Sr2C3 (strontium carbide) (C2/m); HSE06; theoretical direct band gap: 1.71 eV; theoretical fundamental gap including spin–orbit effects: 1.61 eV